Simulation summary

| crystal | case | functional | remark | C_Q(¹⁷O) [MHz] |
|---|---|---|---|---|
| amorphous Ga-Zn-O with Ga:Zn = 1:1 | O atom (bonded to 1 Ga and 3 Zn; 3.06 Å from the defect) at an O vacancy holding one H (charge +1; as H on metal; the missing O was bonded to 1 Ga and 2 Zn; nearest metals Zn at 1.7 Å, Zn at 2.0 Å, Ga at 2.9 Å, Ga at 3.0 Å and Ga at 3.4 Å) | LAK on r2SCAN geometries | such values missed their lab check; a learned potential made the glass | 3.45 |
| amorphous oxide with a metal composition of In:Ga:Zn = 1:2:1 | O atom (bonded to 1 In, 1 Ga and 1 Zn at 1.81 to 2.13 Å), pristine structure from quench run 6 | HSE06 on r2SCAN geometries | such values missed their lab check; a learned potential made the glass | 3.96 |